We ran r²SCAN on the tetragonal Pd6MnTa(113) surface (P4/mmm, #123) and found that its surface energy is 1.9 J/m2.